DFT results

amorphous InGaZnO$_4$, O atom (bonded to 1 In, 1 Ga and 1 Zn at 1.82 to 2.10 Å) (the higher in coupling of 2 such), pristine, quenched model 5 | HSE06 on r2SCAN geometries (remark: such values missed their lab check; a learned potential made the glass) | ¹⁷O quadrupole coupling constant (C_Q) 5.98 MHz